We ran r2SCANh on Cu16In8Al8SnS31 (P1) and found that its V/N is 20.0 Å³ per atom.
We ran r2SCAN on Ta2Pd2C (P-3m1) (treated as non-magnetic) and found that its V/N is 14.6 Å³ per atom.
We ran r2SCAN on NbMn6Ge6 (P6/mmm) and found that its V/N is 13.9 Å³ per atom.
We ran HSE06 on Bi8In3IrTa4O28 (P1) and found that its V/N is 14.3 Å³ per atom.
When LiCu2Mg2Be2Al3S10 (P21) is calculated with r2SCAN, the V/N is 18.6 Å³ per atom.
When Ca6MgRh2 (Immm) is calculated with r2SCAN+rVV10, the V/N is 29.0 Å³ per atom.
We ran r2SCAN on SmTc2Si2 (I4/mmm) and found that its V/N is 17.5 Å³ per atom.
We ran r2SCAN on Ba2PtAu2 (Cmcm) and found that its V/N is 29.6 Å³ per atom.
When CuGa2TaN4 (Pmn2_1) is calculated with r2SCAN, the V/N is 12.0 Å³ per atom.
When Ti2Nb5Ga3Al20 (Cmmm) is calculated with r2SCAN, the V/N is 15.7 Å³ per atom.
We ran r2SCANh on Ag32O16N15S8Cl (P1) and found that its V/N is 15.4 Å³ per atom.
We ran r2SCAN on Tb6Zr6N11 (R-3m) and found that its V/N is 13.9 Å³ per atom.
We ran r2SCAN+rVV10 on Pt2SnH2 (I4/mmm) and found that its V/N is 12.0 Å³ per atom.
When Cr2RhPt2 (I4/mmm) is calculated with r2SCAN, the V/N is 14.2 Å³ per atom.
When CaScInTeSe6 (C2) is calculated with r2SCAN, the V/N is 28.1 Å³ per atom.
When NaLiAl3SbTe4 (Pm) is calculated with r2SCAN+rVV10, the V/N is 30.3 Å³ per atom.
We ran r2SCAN on β-MgPd3 and found that its V/N is 15.2 Å³ per atom.
We ran r2SCANh on Cu17In9Ga9RhO36 (P3m1) and found that its V/N is 12.2 Å³ per atom.
We ran r2SCAN on Lu2PtGe6 (Cmce) and found that its V/N is 19.2 Å³ per atom.
When Zr2Ti3N6 (P-1) is calculated with r2SCAN, the V/N is 11.2 Å³ per atom.
We ran r2SCAN+rVV10 on K8PdI6 (Fm-3m) and found that its V/N is 46.3 Å³ per atom.
We ran r2SCAN+rVV10 on CsRb2Br2Cl (I4/mmm) and found that its V/N is 40.6 Å³ per atom.
When Sc4NiSi8 (Pmm2) is calculated with r2SCAN, the V/N is 16.2 Å³ per atom.
When Nd3Ru4Ge13 (Pm-3n) is calculated with r2SCAN, the V/N is 18.8 Å³ per atom.